Computed values

Task: estimate the r²SCAN+rVV10 result for an isolated slab with 8 metal-atom layers built from bulk ferroelectric Pca21 HfO₂ in the (011) orientation (polar axis c, 1×2 cell, with 3 × (OH⁻ added on the positive face and H⁺ added on the negative face) per 74 Å² cell) (remark: not checked against measurements; it may have no barrier to the lower form; only metastable).
Answer: interlayer spacing between cation layers 1 and 2 (numbered from the positively polarized surface) 1.520 Å, interlayer spacing between cation layers 2 and 3 (numbered from the positively polarized surface) 1.900 Å, interlayer spacing between cation layers 3 and 4 (numbered from the positively polarized surface) 1.734 Å, interlayer spacing between cation layers 4 and 5 (numbered from the positively polarized surface) 1.792 Å, interlayer spacing between cation layers 5 and 6 (numbered from the positively polarized surface) 1.772 Å and interlayer spacing between cation layers 6 and 7 (numbered from the positively polarized surface) 1.818 Å